{"compound": "free pair of neutral magnesium and chromium atoms", "system": "lowest-energy electronic solution found, head-on encounter, energy as ECM", "method": "scalar-relativistic CCSD(T)", "remark": "not checked against measurements", "distance of closest approach at 1000 eV [angstrom]": 0.4223, "distance of closest approach at 3000 eV [angstrom]": 0.2726}